Calculated properties

1. θ-Al2Cu [I4/mcm, no. 140], neutral Cu monovacancy, periodic cell with 24 atoms: LDA density of states within about 0.4 eV of the Fermi level 0.366 states/eV per atom
2. nickel(II) oxide [R-3m, no. 166], Sb dopant on a Ni site, 1 out of 14: PBEsol (remark: doubtful: the moment doesn't fit the electron count, so bands are partly filled on this k-mesh) net spin moment of the cell 1.433 μB, largest spin moment on one atom 1.290 μB
3. In6As5Sb [Cm]: PBEsol shortest distance between two atoms 2.621 Å
4. ordered Ba0.8Sr0.2, (100)-oriented slab, thickness ≈ 11 Å, indexed as {210} in the underlying cubic cell, Ca substituted for the outermost Ba: MS2 work function 2.6 eV